First-principles data

When Si dangling bond (Ge, O, Si back bonds) near the interface in HfO₂/SiO₂/Si₀.₅Ge₀.₅(001) strained to match Si (0.4 Å into the Si0.5Ge0.5 from interface 4, the lower (001) face of Si0.5Ge0.5 against SiO2, total charge 0, reaction: Si• + H2O → Si-OH + H) is calculated with r2SCAN+rVV10 (remark: one path at one site in one model; the released atom ends up bonded, not free; more than one step, with one saddle converged; not checked against measurements), the energy of the transition state relative to the neutral dangling bond alone and H2O in the gas is -0.21 eV.
When silicon dangling bond with two Si neighbors and one O neighbor, near the interface between Si(001) and HfSiO₄ (0.7 Å into the Si from interface 1, the upper (001) face of Si against HfSiO4, total charge 0, reaction: Si• + H2O → Si-OH + H) is calculated with HISS (remark: one path at one site in one model; the released atom ends up bonded, not free; more than one step, with one saddle converged; not checked against measurements), the energy of the transition state relative to the neutral dangling bond alone and H2O in the gas is 0.57 eV.